Calculated properties

A (001) film of FeNi2 (about 9 Å thick, with Pt for the outermost Fe) was studied in DFT (PBEsol), where its WF equals 5.25 eV.

Within r2SCAN meta-GGA, a tin-for-ruthenium substitution (Sn_Ru) in RuB2 [#59] (site fraction 1/8) is found to have a density of states within about 0.4 eV of the Fermi energy of 0.300 states/eV per atom.

CoPtNi2Si2 [#99] was studied in r2SCAN meta-GGA, where its average volume per atom equals 11.9 Å³ per atom.

The (110) surface plane of V2MoFe [#225] (8.3-Å-thick slab) was studied in DFT (PBEsol), where its density of states within about 0.2 eV of the Fermi energy equals 0.935 states/eV per atom.

Within PET-OMat-S (machine-learned potential), an yttrium-for-zirconium substitution (Y_Zr) in LiZrPdAl [#216] (site fraction 1/8) is found to have a substitution energy E_sub of 0.01 eV.

A bismuth-for-tantalum substitution (Bi_Ta) in γ-Ba4Ta2O9 [#176] (site fraction 1/4) was studied in r2SCAN meta-GGA, where its substitution energy E_sub equals 8.25 eV.

Within PET-OMAD-S (machine-learned potential), the (100) surface plane of Nb6WPt [#139] (4.6-Å-thick slab) is found to have a surface energy γ of 2.26 J/m^2.

Li3LaAs2 [#164] was studied in r2SCAN meta-GGA, where its E_form equals -1.19 eV atom⁻¹.

Within HSE06 hybrid DFT, the (11-20) surface of BaCdOPo [P63mc] (6.7 Å film) is found to have a calculated energy gap of 2.40 eV.

Within r2SCAN meta-GGA, a germanium-for-gallium substitution (Ge_Ga) (site 1 of 2) in BaSrGa2Al2 [#99] (site fraction 1/8) is found to have a substitution energy E_sub of 0.00 eV.

A neutral Cr vacancy in MoCrC [P3m1] (27-atom cell) was studied in HSE06 hybrid DFT, where its density of states within about 0.4 eV of the Fermi energy equals 0.449 states/eV per atom.

Ag2CuSiS4 [#82] was studied in DFT (PBEsol), where its lattice parameter along the a axis equals 5.496 angstrom and its unit-cell parameter c equals 10.32 angstrom.

Within DFT (PBEsol), Pd substituting for Ag (site 3 of 3) in Ag3Cu3Al [R3m] (1 in 12) is found to have a substitution energy E_sub of -0.45 eV.

A neutral native barium interstitial (Ba_i) in Ba2Pd3AgSb4 [#115] (30-atom supercell) was studied in HISS, where its density of states within about 0.4 eV of the Fermi energy equals 0.351 states/eV per atom.

Within HSE06 hybrid DFT, a lithium-for-copper substitution (Li_Cu) in Ca4Cu [#2] (site fraction 1/6) is found to have a density of states within about 0.4 eV of the Fermi energy of 0.759 states/eV per atom.

Hf6CN [P312] was studied in HSE12, where its calculated energy gap equals 0.00 eV.